a free-standing (001) slab of polar orthorhombic (Pca21) HfO2 with 2 cation layers (polarization along c, H2O adsorbed on both sides, 2 per side per 26 Å² surface cell) was studied in PBEsol on r2SCAN+rVV10 geometries (remark: the same calculation in r2SCAN+rVV10 missed its lab check; includes the effect of the field from its faces' net charge; it may have no barrier to the lower form; rough, as the bare film leaves this phase; only metastable), where its energy change from the bare film (per H2O taken up, negative if favorable) equals -1.235 eV.
a free-standing (011) slab of polar orthorhombic (Pca21) ZrO2 with 8 cation layers (polarization along c, H2O adsorbed on both sides, 1 per side per 38 Å² surface cell) was studied in r2SCAN on r2SCAN+rVV10 geometries (remark: the same calculation in r2SCAN+rVV10 missed its lab check; includes the effect of the field from its faces' net charge; the bare film is only metastable; it may have no barrier to the lower form; only metastable), where its energy change from the bare film (per H2O taken up, negative if favorable) equals -1.825 eV.
a free-standing (001) slab of polar orthorhombic (Pca21) Hf0.5Zr0.5O2 with 6 cation layers (spontaneous polarization along c, Hf/Zr/Hf/Zr plane sequence, 1 H2O/26 Å² adsorbed on each face, 1 H⁺/26 Å² shifted from the + face to the − face) was studied in HSE06 on r2SCAN+rVV10 geometries (remark: not checked against measurements; rough, as the bare film leaves this phase), where its energy change from the bare film (per cell, taking up H2O, negative if favorable) equals -2.025 eV.